Zn3In2O6 [R3m] | evGW0 from r2SCAN | least direct gap by evGW0 2.81 eV; vs measured: Zn3In2O6 (lamellar, wurtzite-type ZnO slabs interspersed with InO3 lamella, R-3m): band gap = 2.6 eV
LiRhBeAl [No. 216] | PBE | formation energy -0.49 eV/atom
SbAsS3 [No. 33] | r2SCAN+D4 | volume 27.1 Å³/atom
BaPt3P [No. 99] | PBEsol | volume 18.9 Å³/atom
YPt4Ge12 [Im-3] | r2SCAN | volume 18.9 Å³/atom
AcC6 [No. 191] | PBEsol | formation energy -0.13 eV/atom
Mn3BN [No. 63] | a learned potential, quasi-harmonic to first order, on a structure that the potential relaxed and DFT didn't | thermal expansion along c at 300 K by a learned potential 8.4 10⁻⁶/K
AgSiAs [No. 160] | G0W0 with spin-orbit coupling | calculated band gap 1.29 eV